Calculated properties

Experiment gives Mn3SnN (Pm-3m) a saturation moment per atom of 0.396 μB (perovskite, ferromagnetic, per Mn atom). When antiperovskite Mn3SnN (#221) is calculated with PBEsol+SOC, the magnetization M is 1.8 μ_B/atom.
We ran HISS on ZnInAlS4 (I-4) and found that its calculated lowest direct bandgap is 3.909 eV.
When Al3NPAs (P3m1) (+2% uniaxial strain along [1-100]) is calculated with PBEsol (remark: without LO-TO splitting), the highest phonon wavenumber at q = 0 (without LO–TO splitting) is 684 cm-1.
We ran BEEF-vdW on monoclinic Bi3SbO2Se4 (#8) and found that its cell volume per atom is 26 Å³/atom.